Calculated properties

formula; functional; specific surface energy [J m-2]
double perovskite Sr2CaMoO6(112) surface; r2SCAN+rVV10; 1.22